Relaxed structures from a DFT study of the aqueous cleavage of the Si-Si bond of SiH(SiH3)(OH)-SiH3 (a cluster model of silicon) by F⁻ with NH4⁺; 3 further explicit waters, its parts already together

They can include metastable forms and fragments. Learned potentials proposed many of the starting structures.

The products' complex (1 F, 18 H, 1 N, 4 O and 3 Si atoms, singlet), relaxed in B3LYP-D4 in a continuum of water:
27
pbc="F F F"
O 0.89 0.939 -0.105
Si 1.121 1.158 1.456
Si -0.759 2.072 2.552
Si -0.925 -2.507 1.471
F 1.411 -0.285 2.205
N -1.452 0.524 -1.325
O 1.776 -1.217 -1.416
O -0.629 -1.945 -2.489
O 1.925 2.483 -2.039
H 0.319 -2.825 0.734
H 2.357 1.935 1.762
H -2.01 1.374 2.149
H -0.906 3.51 2.192
H -0.638 1.986 4.034
H -0.681 -2.586 2.932
H -1.973 -3.493 1.103
H -1.396 -1.149 1.118
H -1.634 1.24 -2.034
H -1.334 -0.405 -1.784
H -2.242 0.489 -0.673
H -0.546 0.744 -0.797
H 1.495 -0.405 -0.906
H 2.395 -0.892 -2.087
H -0.918 -2.778 -2.086
H 0.278 -1.779 -2.126
H 1.563 1.915 -1.305
H 2.513 1.897 -2.535

An intermediate (1 F, 18 H, 1 N, 4 O and 3 Si atoms, singlet), relaxed in B3LYP-D4 in a continuum of water:
27
pbc="F F F"
O -0.323 -1.942 1.686
Si -0.18 -0.285 1.162
Si -0.034 0.987 3.123
Si 1.749 -0.296 -0.172
F -0.168 1.785 0.328
N -1.266 -1.267 -2.718
O 1.486 3.797 0.623
O -0.761 -3.205 -0.712
O -1.404 1.422 -1.929
H 0.42 -2.302 2.194
H -1.484 -0.26 0.464
H 0.032 0.141 4.351
H -1.21 1.888 3.279
H 1.187 1.839 3.117
H 1.432 -0.063 -1.608
H 2.475 -1.599 -0.101
H 2.71 0.757 0.252
H -2.162 -1.506 -3.156
H -1.298 -0.271 -2.38
H -0.524 -1.358 -3.421
H -1.076 -1.937 -1.934
H 0.873 3.023 0.528
H 1.972 3.621 1.442
H 0.036 -3.705 -0.946
H -0.584 -2.852 0.196
H -0.919 1.605 -1.078
H -0.977 1.985 -2.592

An intermediate (1 F, 18 H, 1 N, 4 O and 3 Si atoms, singlet), relaxed in B3LYP-D4 in a continuum of water:
27
pbc="F F F"
O 0.868 0.745 1.059
Si -0.541 1.575 1.2
Si -2.451 0.205 1.253
Si 0.575 -2.19 2.399
F -0.513 2.361 2.642
N 0.534 -1.541 -1.234
O 0.663 2.043 -2.838
O 2.396 0.683 -1.2
O -1.285 0.51 -1.684
H 0.854 -0.217 1.443
H -0.525 2.664 0.204
H -2.221 -1.109 0.611
H -3.576 0.897 0.568
H -2.858 -0.026 2.666
H -0.524 -2.158 3.45
H 1.71 -2.701 3.273
H 0.197 -3.51 1.739
H 0.477 -2.399 -1.791
H 1.413 -1.034 -1.429
H 0.517 -1.77 -0.223
H 1.379 1.648 -2.283
H -0.262 -0.892 -1.454
H 0.633 2.977 -2.584
H 1.971 0.797 -0.315
H 3.336 0.88 -1.077
H -0.687 1.134 -2.166
H -2.081 0.428 -2.229
